Simulation summary

At the DFT-PBEsol level, Au3Cu [Pmmn] shows a DOS within ~0.2 eV of EF of 0.304 states/eV per atom.
At the r2SCAN-L level, Y3Mg2Ca [P4/mmm] shows a DOS within ~0.2 eV of EF of 1.251 states/eV per atom.
According to DFT-r2SCAN, a (10-10)-oriented surface of kotulskite (palladium monotelluride) [P6_3/mmc] (3.6 Å film) has a DOS within ~0.2 eV of EF of 0.591 states/eV per atom.
At the DFT-PBEsol level, a (10-10)-oriented surface of WV2B6 [P6/mmm] (13.6 Å film) (remark: doubtful) shows a DOS within ~0.2 eV of EF of 0.416 states/eV per atom.
At the vdW-DF3-opt2 level, a (100)-oriented surface of ZnRh2Y2 [C2/c] (9.5 Å film) shows a DOS within ~0.2 eV of EF of 0.641 states/eV per atom.
At the HISS level, the (001) surface of Zn2ZrGe2 [Cmcm] (5.7 Å film) (remark: doubtful) shows a DOS within ~0.2 eV of EF of 0.351 states/eV per atom.
At the DFT-PBEsol level, a (110)-oriented surface of ZnFe [P4/mmm] (5.4 Å film) shows a DOS within ~0.2 eV of EF of 0.701 states/eV per atom, an electron spin polarization in an energy window around EF of -61.32 % and a maximum atom-resolved spin moment of 2.437 Bohr magnetons.
According to r2SCAN+SOC, HfNb2CN2 [I4mm] has a DOS within ~0.2 eV of EF of 0.285 states/eV per atom.
According to DFT-PBEsol, Pt2ZrSr [P4/mmm] has a DOS within ~0.2 eV of EF of 0.549 states/eV per atom, an average Fermi velocity of 4.771 10⁵ m/s, a Voigt–Reuss–Hill shear modulus of 38.13 GPa, an E_Hill of 101.2 GPa, an elastic constant C11 of 151.2 GPa and an elastic constant C12 of 86.45 GPa.
According to DFT (LDA), a (110)-oriented surface of InCuAgY [F-43m] (7.1 Å film) has a DOS within ~0.2 eV of EF of 0.705 states/eV per atom.
According to DFT-r2SCAN, the (101) surface of SrNi2Ga2 [I4/mmm] (11.5 Å film) has a DOS within ~0.2 eV of EF of 0.536 states/eV per atom.
At the r2SCAN+D4+SOC level, a (100)-oriented surface of CuClI [P-1] (12.1 Å film) shows a DOS within ~0.2 eV of EF of 0.890 states/eV per atom.
At the HISS+SOC level, Pt2La2Ca [P4/mbm] shows a DOS within ~0.2 eV of EF of 0.672 states/eV per atom.
According to DFT-r2SCAN, a (110) film of Y3Au2Zn (about 13 Å thick, with Ag for the outermost Au) has a DOS within ~0.2 eV of EF of 0.703 states/eV per atom.
According to DFT (LDA), Ga2CoRu [Fm-3m] has a DOS within ~0.2 eV of EF of 0.426 states/eV per atom and an average Fermi velocity of 5.295 10⁵ m/s.
According to mBEEF, a (110)-oriented surface of Ru3Ti2Sc [P4/mmm] (8.7 Å film) (remark: doubtful) has a DOS within ~0.2 eV of EF of 0.727 states/eV per atom.
At the BEEF-vdW level, the (10-10) surface of Pt3Cu2 [P-3m1] (7.0 Å film) shows a DOS within ~0.2 eV of EF of 0.986 states/eV per atom.
According to DFT-PBEsol, the (010) surface of Zr2CrN3 [Immm] (9.0 Å film) has a DOS within ~0.2 eV of EF of 0.265 states/eV per atom, an electron spin polarization in an energy window around EF of -53.00 % and a maximum atom-resolved spin moment of 2.569 Bohr magnetons.
According to DFT (LDA), Ga2CuPdCa [I-4m2] has a DOS within ~0.2 eV of EF of 0.506 states/eV per atom.
At the HSE03 level, a (001)-oriented surface of CuTa [P4/nmm] (15.1 Å film) shows a DOS within ~0.2 eV of EF of 0.947 states/eV per atom.
At the r2SCAN+SOC level, a (110)-oriented surface of Al3CuPd4 [P4/mmm] (6.4 Å film) shows a DOS within ~0.2 eV of EF of 0.368 states/eV per atom.
According to DFT-PBEsol, a (100)-oriented surface of PdTi5 [Cmmm] (4.4 Å film) has a DOS within ~0.2 eV of EF of 2.004 states/eV per atom.
At the rVV10 level, a nanosheet of TaZr3Se8 [R-3m] (2 layers) shows a DOS within ~0.2 eV of EF of 0.370 states/eV per atom.
At the DFT-r2SCAN level, a (110)-oriented surface of Al5CuIr4 [P4/mmm] (4.2 Å film) shows a DOS within ~0.2 eV of EF of 0.525 states/eV per atom.